Computed values

We ran r2SCAN+rVV10//rev-vdW-DF2 on the reaction Co(CH2CHCH2)(CO)3* → Co(CH2CHCH)(CO)3* + H* on Si-terminated CoSi2(111) precovered with 8.1 Cl per nm² (1.49 nm² cell) (remark: the same calculation in rev-vdW-DF2 missed its lab check on clean surfaces' barriers; the surface itself rearranges; the barrier may be too high, as the path starts above the reactants' lowest state; the layer rearranges into a higher form than its reference, and a lower one may exist) and found that its intrinsic activation energy of the surface step, from the adsorbed reactant is 2.21 eV.
We ran rev-vdW-DF2 on the decomposition of chemisorbed or physisorbed RuCl(CO)3 to surface-bound Ru(CO)3 and Cl on Al/Ru-terminated RuAl(110) (remark: this method missed its lab check) and found that its intrinsic activation energy of the surface step, from the adsorbed reactant is 0.43 eV.
We ran rev-vdW-DF2 on the reaction Rh(EtCp)(chd)* → Rh(cyclo[C(CHCH3)CHCHCHCH])(chd)* + H* on Rh(111) precovered with 1.3 (EtCp) per nm² (1.57 nm² cell, chd: 1,3-cyclohexadiene) (remark: this method missed its lab check on clean surfaces' barriers) and found that its intrinsic activation energy of the surface step, from the adsorbed reactant is 0.41 eV and its change in transition-state energy from the clean surface, with both energies relative to the gas is 0.37 eV.
We ran r2SCAN+rVV10//rev-vdW-DF2 on the reaction Ru(C2H5)Cp(CO)2* → RuCp(CO)2* + C2H5* on Ru(0001) precovered with 5.0 O per nm² (slab area 1.59 × 10⁻¹⁴ cm² per cell) (remark: the same calculation in rev-vdW-DF2 missed its lab check on clean surfaces' barriers; the barrier may be too high, as the path starts above the reactants' lowest state) and found that its intrinsic activation energy of the surface step, from the adsorbed reactant is 0.74 eV.
We ran rev-vdW-DF2 on CH2C(CH)CH2(ads) → CH2CCH(ads) + CH2(ads) on mixed-terminated (Hf/N) HfN(100) (remark: this method missed its lab check) and found that its intrinsic activation energy of the surface step, from the adsorbed reactant is 1.67 eV.
We ran rev-vdW-DF2 on the surface reaction AlH2(CH3)* → AlH(CH3)* + H* over θ-CuAl2(101) (Al/Cu termination) (remark: this method missed its lab check) and found that its intrinsic activation energy of the surface step, from the adsorbed reactant is 0.19 eV and its E_TS − E(gas-phase reactant) is -1.44 eV.
We ran RPBE//rev-vdW-DF2 on the reaction Cu(hfac)2* → Cu(CF3C(O)CC(CF3)O)(hfac)* + H* on Al/Cu-terminated η2-CuAl(001) (axes b < c < a) (hfac: hexafluoroacetylacetonate) (remark: it probably has a faster way to split; only an estimate, as no saddle converged; further bonds break past the saddle) and found that its intrinsic activation energy of the surface step, from the adsorbed reactant is 1.41 eV and its E_TS − E(gas-phase reactant) is -1.22 eV.
When the dissociation of adsorbed IrCl(CO)3 to adsorbed IrCl(CO)2 and CO on the Ir(111) surface with CH3 preadsorbed at a coverage of 5.8 nm⁻² (slab area 1.03 × 10⁻¹⁴ cm² per cell) is calculated with rev-vdW-DF2 (remark: this method missed its lab check on clean surfaces' barriers; an adsorbed state may be short-lived; the saddle has no imaginary mode on a rigid slab; the layer rearranges into a higher form than its reference, and a lower one may exist), the intrinsic activation energy of the surface step, from the adsorbed reactant is 0.33 eV.
We ran optB88-vdW//rev-vdW-DF2 on the dissociation of adsorbed CO into C and O adatoms on Mo(110) with 10.7 preadsorbed F atoms per nm² (slab area 1.12 × 10⁻¹⁴ cm² per cell) (remark: the same calculation in rev-vdW-DF2 missed its lab check on clean surfaces' barriers; the layer rearranges into a higher form than its reference, and a lower one may exist; the layer has a lower arrangement that the search missed) and found that its intrinsic activation energy of the surface step, from the adsorbed reactant is 1.25 eV.
When dissociation of adsorbed Al(C2H5)2Cl into Al(C2H5)2* and Cl* on Al-terminated Ni2Al3(10-11) is calculated with RPBE//rev-vdW-DF2, the intrinsic activation energy of the surface step, from the adsorbed reactant is 0.29 eV and the E_TS − E(gas-phase reactant) is -0.59 eV.
We ran r2SCAN+rVV10//rev-vdW-DF2 on the reaction Al(N(CH3)2)(EtCp)* → Al(EtCp)* + N(CH3)2* on Al-terminated NiAl(100) (remark: the same calculation in rev-vdW-DF2 missed its lab check; an adsorbate's ring lies on the surface, and has nearly left its metal) and found that its intrinsic activation energy of the surface step, from the adsorbed reactant is 1.10 eV.
When RuCl4(ad) → RuCl3(ad) + Cl(ad) on RuSi(110) (CsCl prototype, Ru/Si-terminated) with Ru precoverage 16.5 nm⁻² (slab area 0.97 × 10⁻¹⁴ cm² per cell) is calculated with rev-vdW-DF2 (remark: this method missed its lab check on clean surfaces' barriers; the program warned about an electronic state; an adsorbed state may be short-lived; it may split as it lands), the intrinsic activation energy of the surface step, from the adsorbed reactant is 0.08 eV.
We ran rev-vdW-DF2 on the reaction Zr(cyclo[CCHCHCHCH])* → Zr* + cyclo[CCHCHCHCH]* on Al-terminated D023-ZrAl3(110) (remark: this method missed its lab check) and found that its intrinsic activation energy of the surface step, from the adsorbed reactant is 2.29 eV.
We ran optB88-vdW//rev-vdW-DF2 on the reaction SiCH2CHCH2* → CH2CHCH2* + Si* on Ni/Si-terminated NiSi(010) (axes b < a < c) (remark: the same calculation in rev-vdW-DF2 missed its lab check; the barrier may be too low, as DFT didn't follow the whole path) and found that its intrinsic activation energy of the surface step, from the adsorbed reactant is 0.61 eV.
When SiHCl3* → SiHCl2* + Cl* on the Si-terminated NiSi2(111) surface with 1.7 PF3/nm² preadsorbed (slab area 1.15 × 10⁻¹⁴ cm² per cell) is calculated with RPBE//rev-vdW-DF2 (remark: DFT didn't follow the whole path; the reactant is unbound in this method, so this means little), the intrinsic activation energy of the surface step, from the adsorbed reactant is 0.75 eV.
We ran rev-vdW-DF2 on SiBr2CH3(a) → CH3(a) + SiBr2(a) on the tungsten (110) surface (remark: this method missed its lab check; the barrier may be far too high, as the path may not begin at the reactant's lowest pose; only an estimate, as no saddle converged; a reactant or product has no intact minimum; further bonds break past the saddle) and found that its intrinsic activation energy of the surface step, from the adsorbed reactant is 1.69 eV.
When SiHOC(CF3)(CHC(CF3)(O))* → SiOC(CF3)(CHC(CF3)(O))* + H* on Cu(111) is calculated with r2SCAN+rVV10//rev-vdW-DF2 (remark: the same calculation in rev-vdW-DF2 missed its lab check; a lower path, on which other bonds change too, may exist), the intrinsic activation energy of the surface step, from the adsorbed reactant is 0.70 eV.